Simulation summary

[HSE06 hybrid DFT] Ti6Sn2Pt [P-62m]: volume = 17.9 Å³ per atom